Computed values

| Formula | Space group | System | Theory | Remark | Result |
|---|---|---|---|---|---|
| zinc-blende AlP | - | Ru atom occupying an Al lattice site (Ru_Al), defects of charge +1 at 1 × 10²⁰ cm⁻³, no scattering by free electrons or holes | r2SCAN + T-matrix and Boltzmann transport | this method missed its lab check on dopants that give free carriers | mean phonon-defect scattering rate from the mass change alone (1 THz) 0.30 ns⁻¹; mean phonon-defect scattering rate from the mass change alone (1.5 THz) 2.2 ns⁻¹; mean phonon-defect scattering rate from the mass change alone (2 THz) 12 ns⁻¹; mean phonon-defect scattering rate from the mass change alone (3 THz) 210 ns⁻¹; mean phonon-defect scattering rate from the mass change alone (4 THz) 76 ns⁻¹; mean phonon-defect scattering rate from the mass change alone (6 THz) 52 ns⁻¹ |
| GaInO4Zn | R3m | Zr atom occupying a Ga lattice site (Zr_Ga), modeled as ordered, q = +1 defects at 1E20/cm³, no phonon scattering by electrons or holes | PBEsol (partly with r2SCAN force constants) + T-matrix and Boltzmann transport | the same calculation in r2SCAN missed its lab check on dopants that give free carriers; the real, disordered material conducts heat much less well | mean phonon-defect scattering rate from the mass change alone (1.5 THz) 0.061 ns⁻¹ |